{"compound": "orthorhombic CaTiO3", "space_group": "Pnma, no. 62", "system": "neutral Ti vacancy (V_{Ti})", "method": "r²SCAN", "total magnetic moment change ΔM upon vacancy formation [μ_B]": 0.00}
{"compound": "Al2TeSe4", "space_group": "I4/m, no. 87", "system": "neutral Se vacancy (V_{Se})", "method": "r2SCAN+rVV10", "total magnetic moment change ΔM upon vacancy formation [μ_B]": 0.00}
{"compound": "CsCdAuS2", "space_group": "Cmme, no. 67", "system": "neutral Cd vacancy (V_{Cd})", "method": "r²SCAN", "total magnetic moment change ΔM upon vacancy formation [μ_B]": 0.00}
{"compound": "Cu4Ag", "space_group": "P4/nmm, no. 129", "system": "neutral Cu vacancy (V_{Cu})", "method": "r²SCAN", "total magnetic moment change ΔM upon vacancy formation [μ_B]": 0.00}
{"compound": "Ba3Ag2S4", "space_group": "C2/m, no. 12", "system": "neutral Ag vacancy (V_{Ag})", "method": "r²SCAN", "total magnetic moment change ΔM upon vacancy formation [μ_B]": 0.00}
{"compound": "Ca5Si2N6", "space_group": "C2/m, no. 12", "system": "neutral N vacancy (V_{N})", "method": "r²SCAN", "total magnetic moment change ΔM upon vacancy formation [μ_B]": 1}
{"compound": "BiCo2O6", "space_group": "P-31m, no. 162", "system": "neutral O vacancy (V_{O})", "method": "r²SCAN", "total magnetic moment change ΔM upon vacancy formation [μ_B]": 3.19}
{"compound": "VSi2O6", "space_group": "C2/c", "system": "neutral V vacancy", "method": "r2SCAN+U", "total magnetic moment change ΔM upon vacancy formation [μ_B]": -5}
{"compound": "ordered Ga0.5Al0.5N", "space_group": "Pna21, no. 33", "system": "neutral Al vacancy (V_{Al})", "method": "r²SCAN", "total magnetic moment change ΔM upon vacancy formation [μ_B]": 3}
{"compound": "Al2Ti5N3", "space_group": "R-3m", "system": "neutral N vacancy", "method": "r²SCAN", "total magnetic moment change ΔM upon vacancy formation [μ_B]": 0.00}
{"compound": "ZrPd2", "space_group": "I4/mmm, no. 139", "system": "neutral Pd vacancy (V_{Pd})", "method": "r²SCAN", "total magnetic moment change ΔM upon vacancy formation [μ_B]": 0.00}
{"compound": "gadolinite (Y2Be2FeSi2O10)", "system": "neutral O vacancy (V_{O})", "method": "r²SCAN", "total magnetic moment change ΔM upon vacancy formation [μ_B]": 0.00}